First-principles data

amorphous InGaZnO4 of low density (4.75 g/cm³), Zn atom (bonded to 4 O; 3.13 Å from the defect) at an O vacancy (charge 0; the missing O was bonded to 3 In; nearest metals In at 1.7 Å, In at 1.9 Å, In at 2.0 Å, Zn at 3.1 Å and Zn at 3.4 Å) by r²SCAN (remark: such values missed their lab check; a learned potential made the glass) -> quadrupole coupling C_Q of ⁶⁷Zn 28.4 MHz, field-gradient asymmetry η 0.07